Computed values

HSEsol predicts that Ru4NiPt3P4 (space group P-43m) has a compression modulus of 281 GPa. PET-MAD-S 1.6 (machine-learned potential) gives K2PtF4 (space group P4/mmm) a compression modulus of 25 GPa.